Simulation summary

Calculations on the Mg_Ru-C_i pair in Ru (space group P6₃/mmc) (96-site supercell) with PBEsol on rescaled r2SCAN geometries (remark: not checked against measurements; the interaction reaches far, so further shells and periodic images may matter; only an order of magnitude, with no vibrational entropy) yield an equilibrium log₁₀[c_pair/(c_1 c_2)] in dilute solution at 100 °C (c_1 and c_2 for unpaired atoms, all concentrations per host atom) of 5.1 and an equilibrium log₁₀[c_pair/(c_1 c_2)] in dilute solution at 400 °C (c_1 and c_2 for unpaired atoms, all concentrations per host atom) of 3.3.